{"compound": "F–Si–O–Si–NH2 dimers at −1% strain", "method": "VASP (PBE, half hole)", "N 1s shift [eV]": -0.34}